Simulation summary

When In4ZnIr (No. 140) is calculated with r2SCAN, the D(EF) is 0.40 per eV per atom.
When C10H18Cl2N2O4Zn (No. 15) is calculated with r²SCAN+rVV10, the energy above the ground-state hull is 120 meV per atom, the crystal binding energy relative to isolated atoms is 4.40 eV/atom and the mass density is 1.77 g cm⁻³.
When CeRbS2 (No. 166) is calculated with r²SCAN+rVV10, the per-atom electron population of the occupied Rb(4p) states is 6.0, the occupied Rb 4p band center relative to the valence band maximum is -11.81 eV, the per-atom electron population of the occupied Ce(5d) states is 1.7, the per-atom electron population of the occupied Ce(4f) states is 1.2, the occupied Ce 4f band center relative to the valence band maximum is -0.33 eV and the per-atom electron population of the occupied S(3p) states is 4.8.
When Bi2Y2Ba2S (No. 139) is calculated with r²SCAN+rVV10, the first-neighbor distance r(Y–S) is 2.60 Å, the first-neighbor distance r(Ba–S) is 3.10 Å and the first-neighbor distance r(Y–Bi) is 3.39 Å.
We ran r2SCAN on RhSc6Sb2 (No. 189) and found that its V/N is 22.4 Å3/atom.
We ran r2SCAN on IrMnMoGe (No. 216) and found that its Re εr at 633 nm wavelength is 22 and its Im(ε) at 633 nm is 22.
We ran r²SCAN+U shifted to the HSE06 gap on CrLaO3 (No. 167) and found that its static index of refraction (electronic only) is 2.17, its high-frequency dielectric constant is 4.72, its optical constant n at 589 nm is 2.22, its birefringence Δn at long wavelengths is 0.041, its refractive-index anisotropy at 589 nm is 0.043 and its Abbe's number is 35.
We ran r2SCAN on PdIr15Fe4 (No. 123) and found that its V/N is 13.9 Å3/atom.